DFT results

HSE06 predicts that MgLu2Ag2Te5 (R3m, #160) has a calculated least direct gap of 2.37 eV.
r²SCAN+U predicts that Fe4K13O17 (P1, #1) (remark: the magnetic order is undecided) has a magnetic moment of 0.15 μB per atom.
DD-r²SCANH with spin-orbit coupling gives ZnHgCs2F6 (Fm-3m, #225) an excess of the least direct gap over the band gap by DD-r2SCANH of 0.00 eV.
HSE06 gives Na3LaSb2 (P-3m1) a calculated least direct gap of 1.62 eV.